First-principles data

AlPt3 [P4/mbm, tetragonal], Pb replacing Al, 1 in every 8 substituted; vdW-DF-cx (remark: doubtful: it includes the strain energy of another functional's geometry); energy of substitution: 2.91 eV
Al2InSc5 [I4/mcm, tetragonal], neutral In on the Sc site (12-fold site), 32-atom supercell; WC; electronic DOS in a window of about ±0.4 eV centered on the Fermi energy: 1.085 states/eV per atom
RhAg2Sc3Ge3 [Amm2, orthorhombic]; PBEsol; ΔE_f: -0.75 eV/atom
Ir3W [Pm-3m, cubic]; SOGGA; electronic DOS in a window of about ±0.2 eV centered on the Fermi energy: 0.676 states/eV per atom; average v_F: 4.698 10⁵ m/s
Sn6SSeTe4 [P-3m1, trigonal], Li replacing Sn (next to 6 Te), 1 in every 18 substituted; PBEsol; a: 4.314 Å; average distance from the dopant site to its 6 nearest neighbors: 3.034 Å; atomic volume change ΔΩ/Ω_0: -1.433 %
Hg3As2Cl2 [P-1], Ge substituting for As, 1 in 10; TASK; theoretical largest gap near E_F: 0.931 eV; theoretical energy separation between the highest filled and lowest empty states: 0.000 eV
GaFeMnV [F-43m, cubic]; PBEsol; electronic DOS in a window of about ±0.4 eV centered on the Fermi energy: 0.754 states/eV per atom; spin polarization near E_F: -56.86 %; maximum local spin moment: 0.801 μ_B
ZrNbRu2 [P4/mmm], Mo substituting for Zr, 1 in 8; r2SCAN; energy of substitution: 1.00 eV
RuV2 [I4/mmm, tetragonal], Os replacing Ru, 1 in every 9 substituted; PBEsol; energy of substitution: -0.09 eV
BaPdCl4 [Pbcn]; HSE06; theoretical direct gap E_g,dir: 3.105 eV
Pt2CoRh6, thin (100)-oriented layer, ca. 11 Å thick, in the ordered crystal's own setting, outermost Rh sites occupied by Ir; HISS (remark: doubtful: the cells may be in different spin or electronic states, so their differences needn't come from the stated change); total magnetic moment per atom: 1.30 μB/atom
PtAgF4 [Fmmm]; PBEsol; a: 7.999 Å; unit cell dimension b: 8.007 Å; lattice parameter c: 10.54 Å
TcCsCl6 [R-3m, rhombohedral]; HSE06 (remark: doubtful: the run may have ended in a false, metastable or unconverged electronic or spin state); electronic DOS in a window of about ±0.4 eV centered on the Fermi energy: 0.655 states/eV per atom
Cu2MgSiS2TeSe [Cm, monoclinic]; PBEsol; ΔE_f: -0.53 eV/atom
KCrS2 (potassium chromium disulfide) [P-3m1, trigonal]; r2SCAN; ΔE_f: -1.24 eV/atom
HfSe2I2 [P-1]; GLLB-SC; CBM effective mass: 1.57 m0
Zn2MnO3 [Cc, monoclinic], neutral Mn vacancy, 36-atom supercell; r2SCAN+rVV10; net μ_spin per cell: 3 μ_B; maximum local spin moment: 4.092 μ_B
Ba2Mg4InGa3 [P-4m2], Zn substituting for Mg (site 2 of 3), 1 in 16; PET-OMAD-S (machine-learned potential); energy of substitution: 0.02 eV
SrIr2In2 [I4/mmm], (100) surface, 6.7 Å film; SevenNet-l3i5 (machine-learned potential); surface formation energy: 0.79 J/m2
Al4Ga6As3NP6 [C2, monoclinic]; r2SCAN; volume: 19.8 Å^3/atom
Cd2Mg4YLa [P4/mmm, tetragonal]; GAM; ΔE_f: -0.12 eV/atom
Ni3Sb4O6F6 [I-43m, cubic], S replacing O, 1 in every 12 substituted; r2SCAN (remark: not the ground state); theoretical largest gap near E_F: 1.762 eV; theoretical energy separation between the highest filled and lowest empty states: 1.762 eV
Ca2CdAsBi [Cmc21, orthorhombic]; MACE-MPA-0 (machine-learned potential) (remark: without LO-TO splitting); maximum zone-center phonon frequency (no LO-TO splitting): 193 cm^-1
ScNi4Cd [F-43m], Co substituting for Ni, 1 in 16; PBEsol+DMFT; largest lasting magnetic moment of any d shell in the paramagnetic regime: 0.780 μ_B; largest instantaneous d-shell moment m_inst: 1.556 μ_B